At the TASK level, a Ge vacancy near the interface of SiO2 on Si0.75Ge0.25(110) strained to Si (2.8 Å into the Si0.75Ge0.25 from interface 1, at a site bonded to 4 Si) (remark: one site in one model; the defect moves or rebonds away from this site; its rebonding leaves an atom further out short of a bond; not converged with the cell's size; the same calculation in HSE06 missed its lab check) shows an energy of the -1/-3 transition level relative to the valence-band edge of Si₀.₇₅Ge₀.₂₅ of 0.72 eV.
According to hybrid DFT (HSE06), C on O's site next to La on Hf's site in monoclinic HfO2 in P21/c (charge -2, spin 1/2, on the O site with 4 Hf at a mean 2.20 Å, about C1 symmetry, nucleus: Hf with 6 O at 2.05 to 2.34 Å and 1 C at 2.15 Å, 2.15 Å from the atom with the most spin) has a net unpaired spin inside the atomic Voronoi polyhedron of 0.018 electrons and an integrated d spin density inside the atomic PAW sphere of 0.016 electrons.
According to DFT-PBEsol, interstitial Fe in wurtzite AlN in P63mc (charge +3, 1 unpaired electron) has a nearest-neighbor Fe–N distance (3 N atoms) of 2.00 angstrom, a Fe–N bond-stretching force constant (3 nearest N neighbours) of 6.2 eV/Å², a d(Fe–N) for the 4th–6th nearest N atoms of 2.16 angstrom, a bond-stretching force constant k between Fe and its 4th through 6th closest N atoms of 1.1 eV/Å², a nearest-neighbor Fe–Al distance (3 Al atoms) of 2.22 angstrom and a Fe–Al bond-stretching force constant (3 nearest Al neighbours) of 10.9 eV/Å².
At the HSE06 ΔSCF on r²SCAN+rVV10 geometries level, an O atom (in C5H9O2; bonded to H and C; donating an H bond to O) of reacted acetylacetone (enol) (turned into C5H9O2 (with H from the slab, on Si)) on α-cristobalite SiO₂(101), 4.9 Si-H nm⁻² (coverage 0.61 per nm²) (remark: not checked against measurements; other products may be lower) shows a core-level O 1s binding-energy shift relative to O bonded to H and C in gaseous Hacac of -0.63 eV.
At the hybrid DFT (HSE06) level, Bi on Si's site next to a vacancy of Si in diamond cubic Si in Fd-3m (charge 0, spin 1/2, about Cs symmetry, nucleus: Si with 3 Si at 2.34 to 2.35 Å, 3.85 Å from the atom with the most spin) (remark: the ground state is unsure; may be spin-contaminated; rough, as it's sensitive to the k-mesh; the isotropic part lacks core polarization) shows a smallest-magnitude principal value of the ²⁹Si hyperfine tensor of 194 MHz, a ²⁹Si principal hyperfine coupling constant (intermediate in magnitude) of 195 MHz and a largest-magnitude principal component of A(²⁹Si) of 333 MHz.
According to r²SCAN+rVV10//rev-vdW-DF2, adsorbed HI reacting with adsorbed O to give adsorbed OH plus adsorbed I on the tetragonal MoSi₂(110) surface terminated by both Mo and Si (remark: the same calculation in rev-vdW-DF2 missed its lab check; the top lies below the separated reactants or products) has an ETS − EIS, with the reactants adsorbed separately as the initial state of -0.04 eV.
According to r²SCAN+rVV10, adsorbed Fe cluster of size n = 2 on Cu(100) (lowest flat-lying form) has a shortest Fe-Fe distance in the cluster of 2.36 angstrom, a minimum distance to surface Cu atoms of 2.40 angstrom, a Bader net charge on the supported cluster (positive = electron-deficient) of 0.50 e, a cluster net spin magnetic moment from Hirshfeld analysis of 6.8 Bohr magnetons and an adhesion energy of the cluster to the support, without cluster relaxation energy (positive = attractive) of 5.20 eV.
According to DFT (r2SCAN), an O atom (bonded to 3 Ga; 2.75 Å from the defect) at an O vacancy (charge +2; the missing O was bonded to 3 Ga; nearest metals Ga at 1.7 Å, Ga at 2.4 Å, Ga at 2.7 Å, Ga at 2.9 Å and Ga at 3.2 Å) in amorphous Ga-Zn mixed oxide with a molar Ga-to-Zn ratio of 5:1 (remark: not checked against measurements; a learned potential made the glass; without the cell's charged background, about 0.2 eV higher per unit of positive charge; with the core hole its sign may differ) has an O 1s binding energy shift without final-state effects, relative to the O average in the defect-free film of 0.14 eV and an initial-state O 1s core-level binding energy shift relative to the same atom in the defect-free structure of 0.32 eV.
According to DFT (r2SCAN), polar Pca2₁ ZrO₂ with cation-site fractions of 6.25% Y and 6.25% Nb ((001) film at +2% biaxial strain, one quasi-random Zr28Y2Nb2O64 cell, uniform polarization reversal with the polar and spacer layers swapping roles) (remark: the same calculation in r2SCAN+rVV10 missed its lab check; real films switch at far lower fields) has an ideal coercive field from the steepest point of the switching energy profile, forward of 20.7 MV/cm and an intrinsic coercive field for backward switching, from the steepest slope of the energy path of 23.8 MV/cm.
According to r²SCAN+rVV10, Zn adatom on a free-standing 1H-MoTe₂ monolayer with a V_Te2 column vacancy (top and bottom Te of the same column missing) (remark: this method missed its lab check; the path didn't fully converge; may not be converged) has an energy of the transition state for crossing the sheet, with the free atom as zero of -0.36 eV, an energy change on moving one Zn atom from the bulk to the transition state for crossing the sheet of 1.33 eV and a transition-state energy for passing through the sheet, relative to an adatom on the pristine sheet of -0.15 eV.
At the rev-vdW-DF2//r²SCAN+rVV10 level, the reaction SiCl4(g) → SiCl3* + Cl* (dissociative adsorption; SiCl3 goes to the Ge atom and Cl to the Sn atom) at neighbouring atoms of two dimers in one row (bare Ge and bare Sn) on H-terminated Ge(001)-(2×1) except at the reaction site (2.56 nm² cell) (remark: r2SCAN+rVV10 missed its lab check on barriers; a lower path may exist) shows an activation energy from the adsorbed state of 0.54 eV, a saddle-point energy relative to the separated reactants of 0.14 eV, a reverse barrier height with respect to an intermediate of 1.56 eV and a max(Ej − Ei) over all states i and later states j of the reaction path of 0.54 eV.
According to HSE06-D3(BJ)//r²SCAN+rVV10, the etch step (*NH)2(*O)SiF + HCl(g) → (*NH)(*O)SiClF + *NH2 (HCl breaking the Si-N back bond) on NH₂/OH/NH-terminated a-Si₂N₂O (1.7, 3.4 and 3.4 groups/nm², respectively) (at the Si that starts bonded to F at 1.59, O at 1.64, N at 1.69 and N at 1.71 Å, whose 1.71 Å bond breaks, 1.18 nm² cell) (remark: not checked against measurements; a proton is already shared or passed in the adsorbed state; one patch of a glass that a learned potential made; one site of one small amorphous model; the surface is metastable, as it has a lower form) has an energy of adsorption before reaction (negative = favourable) of -0.91 eV.
At the rev-vdW-DF2 level, NH₂* + O* -> NH* + OH* on Al/Ru-terminated RuAl (110) (remark: this method missed its lab check) shows an ETS − EIS, with the reactants adsorbed separately as the initial state of 0.99 eV.
At the PBEsol on r²SCAN geometries level, the recoil ejection of Mo from the surface of monolayer of MoS2, with one top S in 16 missing (kick along the outward normal to the Mo atom, which has 6 Mo-S bonds to the surface and lies 1.55 Å below the highest atom, 1.40 nm² cell at 0 K) (remark: not checked against measurements) shows a vertical dissociation energy for removing a neutral molybdenum atom at fixed geometry of 15.13 eV.
According to TASK, H_i near the Si₃N₄/Al₀.₂₅Ga₀.₇₅N interfaces (polar faces of Al₀.₂₅Ga₀.₇₅N) (2.0 Å into the Al0.25Ga0.75N from interface 2, the N face, (000-1), of Al0.25Ga0.75N against Si3N4, bonded to 1 N at charge +1, bonded to 3 Al at charge -1) (remark: one site in one model; the same calculation in HSE06 missed its lab check) has an energy of the +1/-1 transition level relative to the valence-band edge of Al₀.₂₅Ga₀.₇₅N of 2.72 eV.
According to harmonic transition-state theory on RPBE//rev-vdW-DF2, the reaction Rh(acac)(cod)* → Rh(cyclo[CH2CH2CHCHCH2CHCHCH])(acac)* + H* on Rh(211) precovered with 1.1 acac per nm² (1.78 nm² cell, acac: acetylacetonate, cod: 1,5-cyclooctadiene) (remark: may be too fast, as any rise to the separated fragments isn't counted) has a log10 of the reactive sticking probability at 300 °C, assuming no blocking by the layer of -13.4.